Relaxed structures from a DFT study of an Al vacancy near the interface of SiO2 on the polar faces of Al0.25Ga0.75N

They can include metastable forms and reference structures, such as a clean host or a free molecule. Learned potentials proposed many of the starting structures, and made any amorphous part.

A periodic cell (Al39Ga118H12N150O146Si66, charge -1, net moment 2 μB), relaxed in HSE06:
531
Lattice="11.0371 11.4701 0 -11.9201 11.4701 0 0.8757 -0.6175 24.9292" pbc="T T T"
N -2.981 7.172 0.49
N -9.178 8.835 0.45
N 2.304 8.833 0.456
N -3.424 18.644 0.497
N -6.854 11.058 0.595
N 4.625 11.059 0.601
N -2.074 4.153 0.693
N 3.296 5.71 0.73
N 0.164 6.44 0.719
N -6.056 7.925 0.687
N 5.424 7.927 0.699
N -2.517 15.622 0.689
N 2.854 17.182 0.725
N -0.279 17.911 0.716
N -0.718 9.557 0.846
N -5.679 16.355 0.753
N 5.799 16.357 0.752
N -1.105 1.13 0.942
N 1.036 3.388 0.862
N -3.698 10.32 0.854
N 7.786 10.316 0.858
N -10.036 11.879 0.874
N 1.441 11.88 0.875
N -1.546 12.606 0.93
N -4.697 13.367 0.874
N 6.784 13.369 0.88
N 0.594 14.859 0.857
N -1.16 21.03 0.856
N -7.784 14.159 0.955
N 3.693 14.159 0.962
Ga -1.184 7.709 1.241
Ga -7.383 9.297 1.234
Ga 4.096 9.293 1.227
Ga -1.623 19.178 1.245
Ga -3.449 5.404 1.256
Ga 1.925 7.026 1.278
Ga -4.263 8.506 1.302
Ga 7.222 8.505 1.318
Al -10.42 10.061 1.298
Al 1.056 10.06 1.288
Ga -8.17 12.313 1.336
Ga 3.304 12.313 1.325
Ga -0.769 16.163 1.349
Ga -3.891 16.869 1.264
Ga 1.481 18.501 1.277
Ga -2.465 2.389 1.417
Ga 2.794 3.963 1.44
Ga -0.321 4.692 1.351
Al 5.022 6.163 1.387
Al 9.491 10.85 1.447
Al -1.987 10.856 1.427
Ga 6.354 11.55 1.363
Ga -5.136 11.556 1.382
Ga -2.915 13.858 1.424
Ga 2.346 15.44 1.434
Al 4.577 17.64 1.381
Al 0.597 1.648 1.471
Al 0.15 13.122 1.467
Ga -6.009 14.629 1.52
Ga 5.467 14.636 1.509
N -3.445 5.445 3.243
N -1.207 7.72 3.218
N -4.324 8.47 3.242
N -7.373 9.212 3.21
N 4.108 9.225 3.225
N 1.107 9.981 3.204
N -3.886 16.916 3.247
N -1.646 19.188 3.219
N 0.664 21.451 3.21
N 0.626 1.643 3.329
N -0.311 4.69 3.293
N 5.005 6.218 3.283
N 1.971 7.013 3.262
N 7.16 8.481 3.262
N -2.022 10.798 3.295
N 9.445 10.791 3.317
N -5.15 11.555 3.32
N 6.333 11.555 3.31
N -8.191 12.328 3.286
N 3.287 12.322 3.293
N 0.189 13.113 3.327
N -0.751 16.158 3.289
N 4.563 17.679 3.28
N 1.529 18.477 3.257
N 2.806 3.998 3.368
N -2.945 13.871 3.35
N 8.532 13.873 3.356
N -6.014 14.672 3.417
N 5.468 14.672 3.418
N 2.367 15.464 3.365
Ga -2.088 4.208 3.927
Al 3.263 5.746 3.915
Ga 0.163 6.481 3.878
Ga -2.972 7.221 3.892
Al -6.064 7.988 3.859
Al 5.425 7.983 3.869
Al 2.386 8.756 3.885
Ga -0.697 9.504 3.858
Ga -3.826 10.279 3.863
Ga 7.662 10.269 3.919
Ga 4.575 11.017 3.922
Ga -9.955 11.799 3.894
Ga 1.508 11.797 3.879
Ga -1.602 12.599 3.928
Ga 9.886 12.591 3.931
Ga 3.679 14.124 3.949
Ga 0.586 14.907 3.948
Ga -2.533 15.668 3.94
Al -5.602 16.435 3.934
Al 5.876 16.443 3.922
Al 2.818 17.218 3.91
Ga -0.277 17.947 3.879
Ga -3.407 18.684 3.899
Al 1.95 20.226 3.893
Ga -1.132 20.968 3.867
Ga 1.033 3.435 3.95
Ga -6.903 11.019 3.994
Ga 6.769 13.34 3.972
Ga -7.79 14.119 3.959
Ga -4.715 13.327 4.056
N 3.227 5.76 5.816
N -2.957 7.225 5.847
N -6.078 8.002 5.774
N 5.413 8.036 5.778
N 2.41 8.736 5.812
N -0.68 9.508 5.809
N -3.632 10.079 5.773
N -10.015 11.823 5.831
N 1.502 11.81 5.825
N 5.881 16.435 5.819
N -5.608 16.477 5.822
N 2.787 17.213 5.814
N -3.399 18.72 5.849
N 1.927 20.162 5.814
N -1.15 20.98 5.812
N 0.989 3.449 5.879
N -2.039 4.208 5.873
N 0.182 6.454 5.853
N 7.62 10.309 5.875
N -7.067 10.929 5.854
N 4.598 11.009 5.887
N -1.587 12.595 5.864
N 9.864 12.583 5.864
N 6.745 13.307 5.906
N -4.676 13.456 5.914
N -7.811 14.124 5.895
N 3.673 14.115 5.888
N 0.559 14.915 5.88
N -2.452 15.715 5.877
N -0.258 17.917 5.852
Ga 2.785 3.951 6.45
Al -0.297 4.696 6.449
Al 1.926 6.98 6.42
Al -7.36 9.252 6.434
Al 4.146 9.255 6.447
Ga 1.071 10.03 6.448
Ga 9.432 10.778 6.439
Al 1.475 18.436 6.423
Ga 0.625 21.501 6.433
Ga 0.607 1.625 6.462
Ga -3.402 5.448 6.514
Ga 5.008 6.254 6.497
Ga -1.181 7.745 6.451
Ga -4.345 8.453 6.508
Ga 7.174 8.504 6.491
Ga -1.99 10.811 6.455
Al 6.324 11.554 6.481
Ga -8.191 12.287 6.457
Ga 3.259 12.31 6.477
Ga 0.179 13.099 6.467
Ga -2.953 13.881 6.455
Ga 8.535 13.864 6.453
Ga -6.003 14.642 6.478
Ga 5.452 14.653 6.487
Ga 2.339 15.423 6.455
Al -0.732 16.171 6.454
Ga -3.845 16.925 6.506
Ga 4.558 17.706 6.497
Ga -1.618 19.209 6.451
N -0.302 4.668 8.335
N 1.926 6.962 8.326
N -0.729 16.138 8.341
N 1.485 18.418 8.333
N 0.634 1.583 8.409
N 2.804 3.921 8.39
N -1.208 7.771 8.401
N -7.311 9.206 8.364
N 4.178 9.233 8.362
N 1.069 10.092 8.416
N -2.027 10.772 8.381
N 9.432 10.767 8.379
N 6.316 11.577 8.378
N -8.262 12.359 8.434
N 3.231 12.353 8.435
N 0.211 13.048 8.414
N -2.92 13.87 8.385
N 8.529 13.855 8.373
N -6.066 14.718 8.449
N 5.421 14.695 8.443
N 2.37 15.384 8.392
N -1.647 19.236 8.401
N 0.618 21.557 8.41
N -3.447 5.437 8.468
N 5.055 6.255 8.497
N -4.351 8.467 8.461
N 7.131 8.482 8.459
N -3.886 16.916 8.468
N 4.617 17.708 8.496
N -5.15 11.582 8.648
Ga 0.113 6.462 8.927
Ga 2.384 8.759 8.906
Al -7.804 14.147 8.926
Al 3.674 14.144 8.938
Ga -0.328 17.931 8.934
Ga 1.932 20.222 8.9
Ga 1.03 3.391 9.026
Ga -2.065 4.161 9.013
Ga 3.278 5.681 9.023
Ga -3.787 10.249 8.982
Ga 7.654 10.28 8.992
Ga -6.964 11.02 8.974
Ga 4.561 11.038 9.017
Al -9.979 11.838 9.009
Al 1.511 11.838 9.033
Ga -1.611 12.582 8.97
Ga 9.861 12.571 8.96
Ga -4.7 13.437 8.989
Ga 6.763 13.377 9.017
Ga 0.591 14.861 9.032
Ga -2.499 15.646 9.014
Ga 2.834 17.148 9.028
Ga -2.966 7.228 9.099
Al 5.421 8.008 9.146
Ga -0.697 9.533 9.065
Al -5.604 16.43 9.129
Al 5.875 16.417 9.134
Ga -3.411 18.707 9.095
Ga -1.15 21.003 9.051
Al -6.067 8.001 9.151
N 2.358 8.687 10.844
N -7.841 14.191 10.773
N 3.643 14.19 10.778
N 1.909 20.156 10.844
N -2.048 4.103 10.925
N 0.152 6.486 10.852
N -3.779 10.28 10.907
N 7.686 10.291 10.911
N -1.619 12.585 10.874
N 9.848 12.585 10.865
N -2.485 15.581 10.929
N -0.291 17.957 10.859
N 0.987 3.308 10.974
N 3.202 5.721 11.011
N -2.947 7.236 11.039
N -6.963 11.011 10.996
N 4.528 11.018 11.01
N -9.954 11.849 10.968
N 1.542 11.851 10.987
N -4.662 13.395 10.96
N 6.809 13.382 10.966
N 0.55 14.778 10.98
N 2.76 17.19 11.015
N -3.391 18.713 11.039
N -6.139 8.073 11.143
N 5.34 8.08 11.14
N -0.656 9.575 11.064
N -5.608 16.406 11.098
N 5.87 16.398 11.098
N -1.109 21.043 11.055
Al 1.874 6.949 11.152
Al 1.43 18.42 11.157
Ga -8.145 12.448 11.413
Al 0.538 1.538 11.535
Ga -0.283 4.671 11.511
Ga -10.323 10.043 11.514
Ga 1.168 10.043 11.54
Ga -2.047 10.832 11.529
Ga 9.426 10.83 11.516
Ga -5.136 11.586 11.48
Ga 6.348 11.582 11.513
Ga 3.348 12.458 11.461
Al 0.104 13.01 11.546
Al -2.9 13.842 11.538
Al 8.576 13.836 11.541
Ga -0.724 16.143 11.518
Ga 2.746 3.886 11.643
Ga 5.378 14.548 11.577
Ga -6.101 14.551 11.571
Ga 2.304 15.359 11.647
Ga -3.32 5.402 11.66
Ga -1.15 7.734 11.726
Ga -4.264 8.537 11.675
Ga 7.216 8.541 11.675
Al -7.545 9.33 11.654
Al 3.94 9.328 11.653
Ga -3.762 16.877 11.66
Ga -1.596 19.205 11.726
Ga 4.971 6.216 11.793
Ga 4.528 17.685 11.797
O -6.803 13.508 13.04
O 4.654 13.482 13.041
O -8.755 9.699 13.113
O 2.707 9.704 13.11
O 0.232 0.951 13.153
H 2.792 3.788 13.168
O -0.101 5.153 13.247
H -0.941 7.852 13.245
O -0.201 12.427 13.165
O -2.6 13.616 13.232
O 8.872 13.607 13.233
H 2.363 15.247 13.171
H -1.384 19.325 13.245
O -4.989 11.386 13.252
O 6.492 11.399 13.282
O -0.533 16.616 13.256
O -2.786 5.256 13.378
O -3.938 8.919 13.439
O 7.529 8.922 13.442
O -3.219 16.743 13.379
O 4.975 6.072 13.626
O 4.536 17.53 13.627
O 9.081 11.046 13.72
O -2.395 11.052 13.703
Si -1.619 12.561 13.935
Si 9.857 12.555 13.935
Si -3.978 10.416 14.009
Si 7.501 10.413 14.026
Si -1.396 5.241 14.182
Si -1.832 16.714 14.186
Si -6.688 13.766 14.643
Si 4.779 13.754 14.648
O 3.29 7.705 14.701
Si -8.453 9.277 14.696
Si 3.013 9.281 14.696
O 2.85 19.167 14.701
O -5.522 14.91 14.808
O 5.945 14.9 14.797
O 4.382 10.075 14.94
Si 4.154 6.358 14.978
O -7.08 10.059 14.95
Si 3.711 17.821 14.978
O -1.299 4.008 15.218
O 3.012 5.227 15.243
O -1.388 6.552 15.172
O -8.166 14.189 15.156
O 3.303 14.178 15.16
O -1.747 15.477 15.221
O 2.571 16.688 15.241
O -1.816 18.021 15.181
O -0.837 1.463 15.467
O -4.537 10.494 15.536
O -1.287 12.932 15.471
O 6.929 10.478 15.55
O -6.281 12.503 15.553
O 5.197 12.501 15.565
O 1.174 3.229 15.682
O 0.726 14.696 15.681
Si 2.706 3.747 15.821
O -9.594 9.557 15.813
O 1.871 9.56 15.81
Si 2.257 15.212 15.823
O -3.717 5.582 15.911
Si -6.077 10.937 15.856
Si 5.391 10.932 15.86
O -4.15 17.056 15.92
Si -0.393 2.949 15.996
Si -0.841 14.419 15.999
Si -4.777 15.543 16.1
Si 6.695 15.539 16.088
O -6.411 6.546 16.343
O 5.07 6.552 16.344
Si -2.525 6.664 16.294
Si -2.956 18.134 16.301
O -2.838 8.258 16.536
O 8.65 8.259 16.535
O -0.565 9.659 16.659
O 7.719 14.475 16.741
O -0.995 21.126 16.656
O -3.758 14.475 16.755
Si 0.965 9.399 17.161
O -5.959 15.728 17.195
O 5.514 15.721 17.186
Si 0.535 20.867 17.161
O 2.984 3.794 17.391
Si -2.01 9.39 17.364
Si 9.48 9.39 17.362
O -6.525 10.595 17.362
O 4.93 10.585 17.361
O 2.533 15.262 17.393
O -0.833 3.045 17.564
O -2.879 10.733 17.65
O 8.612 10.734 17.641
O -1.273 14.517 17.569
Si 5.608 5.756 17.685
O -2.001 6.175 17.747
Si 5.163 17.219 17.682
O -2.437 17.649 17.756
O 1.079 7.943 17.913
O 0.644 19.413 17.916
Si -2.384 2.959 18.074
Si -2.822 14.431 18.085
O -10.037 10.543 18.23
O 1.437 10.541 18.23
O -4.546 6.268 18.507
O 6.935 6.276 18.512
Si 3.138 4.613 18.75
O 4.397 5.636 18.738
O 3.956 17.098 18.737
Si 2.693 16.079 18.753
Si -3.033 5.771 18.928
O -1.599 8.911 18.859
Si -6.523 11.026 18.917
Si 4.952 11.019 18.916
O -3.01 13.055 18.885
O 8.461 13.054 18.875
Si -3.472 17.245 18.934
O -2.034 20.384 18.858
O 1.835 5.546 18.969
Si -3.435 11.511 18.982
Si 8.045 11.508 18.971
O 1.394 17.017 18.978
O -2.869 4.159 19.064
O -7.422 12.367 19.108
O 4.06 12.363 19.116
O -3.308 15.634 19.073
O -5.005 11.424 19.217
O 6.475 11.41 19.199
Si 1.39 7.07 19.272
Si 0.952 18.543 19.278
O 3.394 3.432 19.809
O -7.015 9.738 19.791
O 4.464 9.733 19.794
Si -10.221 11.097 19.756
Si 1.256 11.094 19.756
O 2.953 14.898 19.81
O 2.115 1.174 19.962
O 2.621 7.814 20.003
O 1.674 12.641 19.963
O 2.184 19.285 20.007
Si -8.324 13.325 20.074
Si 3.154 13.321 20.078
Si -1.511 9.839 20.193
Si 9.971 9.842 20.191
O -0.274 10.864 20.18
O 11.206 10.87 20.179
O -2.555 6.49 20.285
O 0.11 6.892 20.271
O -2.8 10.786 20.284
O 8.679 10.788 20.277
O -2.996 17.965 20.292
O -0.329 18.368 20.276
Si -8.194 9.107 20.718
Si 3.282 9.103 20.716
O -9.322 10.261 20.799
O 2.156 10.258 20.799
Si -1.28 7.123 21.059
Si -1.72 18.598 21.065
O -1.417 8.715 21.326
O -1.86 20.191 21.328
O -7.563 13.36 21.491
O 3.911 13.358 21.498
O -6.131 11.211 22.11
O 5.353 11.215 22.11
O -7.834 8.656 22.24
O 3.645 8.651 22.237
O -1.376 6.461 22.564
Si -6.671 12.629 22.6
Si 4.809 12.631 22.604
O -1.817 17.938 22.57
O 5.366 4.205 23.236
O -5.324 8.635 23.17
O 6.147 8.636 23.181
O 4.92 15.669 23.234
O 0.002 4.288 23.297
O 1.573 7.307 23.258
O -0.441 15.763 23.294
O 2.324 16.174 23.35
O 1.128 18.781 23.253
O -1.259 1.92 23.389
O -2.692 4.097 23.393
O 2.768 4.702 23.353
O -4.072 6.257 23.4
O 7.405 6.261 23.407
O -5.479 13.415 23.368
O -1.697 13.397 23.372
O 5.999 13.415 23.377
O -3.135 15.573 23.391
O 1.552 0.871 23.518
Ga -5.454 10.372 23.549
Ga 6.026 10.373 23.546
O 1.113 12.335 23.509
O 4.243 18.081 23.547
O 4.682 6.614 23.559
O -2.736 8.33 23.577
O 8.737 8.331 23.579
Si 2.717 8.373 23.56
O -1.139 10.35 23.646
O 10.34 10.348 23.643
O -3.709 10.902 23.572
O 7.769 10.903 23.591
Si 2.268 19.85 23.561
Ga 1.207 5.567 23.697
Si -2.518 6.746 23.683
O -9.454 9.866 23.674
O 2.034 9.86 23.68
O -7.796 12.138 23.733
O 3.689 12.132 23.741
Ga -4.895 15.183 23.741
Ga 6.582 15.19 23.735
Ga 0.763 17.042 23.695
Si -2.96 18.215 23.689
Si -1.262 3.462 23.808
Si -5.323 7.235 23.846
Si -1.705 14.936 23.805
Ga -0.191 0.59 23.895
Si 4.216 5.077 23.861
Si 6.156 7.234 23.856
Ga -0.636 12.067 23.888
Si 3.772 16.549 23.855
Si -2.612 9.856 24.017
Si 8.871 9.852 24.022
Si -9.194 11.414 24.05
Si 2.284 11.412 24.048
H 1.941 2.749 24.768
H 0.107 9.033 24.756
H -3.861 12.714 24.781
H 7.622 12.721 24.786
H 1.497 14.223 24.764
H -0.336 20.512 24.767
H -6.817 13.577 24.873
H 4.661 13.578 24.88
